DFT results

compound; symmetry; system; method; remark; result
Ni2In3; -; (0001) film, about 11 Å thick, with Si for the outermost In; rVV10; doubtful; density of states within about 0.2 eV of the Fermi energy 0.382 states/eV per atom
TiZr; -; (100) film, about 8 Å thick ({11-20} on the underlying hexagonal axes), with V for the outermost Ti; RPBE; -; "density of states within about 0.2 eV of the Fermi energy 1.175 states/eV per atom; spin polarization around the Fermi energy -0.77 %; max. atomic spin moment m_s 1.838 μ_B"
SrAg2AlSb(100) slab; #107; 6.7 Å film; DFT (LDA); doubtful; density of states within about 0.2 eV of the Fermi energy 0.388 states/eV per atom
PdNiSi2(010) slab; #26; 17.8 Å film; DFT (r2SCAN); -; density of states within about 0.2 eV of the Fermi energy 0.389 states/eV per atom
CrB2; -; (11-20) film, about 7 Å thick, with V for the outermost Cr; DFT (LDA); -; "density of states within about 0.2 eV of the Fermi energy 0.724 states/eV per atom; max. atomic spin moment m_s 0.021 μ_B"
Au(001) slab; -; 4.1 Å film; revPBE; -; density of states within about 0.2 eV of the Fermi energy 0.368 states/eV per atom
BiPd(11-20) slab; #194; 8.6 Å film; DFT-PBE; -; density of states within about 0.2 eV of the Fermi energy 0.545 states/eV per atom
YVAl6; #107; -; DFT (LDA); -; density of states within about 0.2 eV of the Fermi energy 0.436 states/eV per atom